Calculated properties

compound	symmetry	case	theory	remark	anisotropic ¹⁹³Ir hyperfine constant b (A∥ = a + 2b) [MHz]
alpha-Al2O3	R-3c	Ir atom occupying an Al lattice site (Ir_{Al}), charge -2, spin 1, about C3 symmetry, nucleus: Ir with 6 O at 2.13 to 2.32 Å, part of the defect and with the most spin	PBEsol on HSE06 geometries	transition-metal guests' couplings missed their lab check; this charge is never the stable one; the orbital term is left out, and may be large; the isotropic part lacks core polarization	-2.50